## amorphous Al2O3 with 7.2 OH per nm², surface Al atom (bonded to 4 O, and to N of the adsorbate; 1.0 Å below the adsorbate-free surface's top heavy atom) beside intact adsorbed Ta(NMe2)5, coverage 0.45 per nm²
r2SCAN ΔSCF on r2SCAN+rVV10 geometries results
remark: its lab check passed, but had no case like this; one small patch, and a learned potential made the glass; the surface is metastable, as it has a lower form; partly dissociated, with a bond stretched by over 18%; at best metastable, as a reacted form is lower; a bond of the surface opens
Al 2p3/2 core-level shift with respect to the substrate line: 0.18 eV
initial-state contribution to the substrate-referenced aluminum 2p3/2 binding-energy shift: 0.20 eV
final-state contribution to the Al 2p3/2 core-level shift relative to the substrate peak: -0.02 eV